Computed values

## the aqueous reaction H2O2 + Si(OH)3(Si(GeH3)3) → H2O + Si(OH)3(OSi(GeH3)3), undissociated molecules at 1 mol/L in pure water, no explicit solvent
LC-ωPBE-D3(BJ)/SMD//B3LYP-D4 results
remark: checked against only a few measurements
Gibbs free energy of reaction at 25 °C: -503.8 kJ mol⁻¹

## aqueous process that converts H2O2 + Ga(OH)2(NHGaCl2(H2O))(H2O) to GaCl2(OOH)(H2O) + Ga(OH)2(NH2)(H2O), undissociated molecules at 1 mol/L in pure water, no explicit solvent
ωB97M-V/C-PCM//B3LYP-D4 results
remark: checked against only a few measurements
Gibbs free energy of reaction at 25 °C: 17.4 kJ mol⁻¹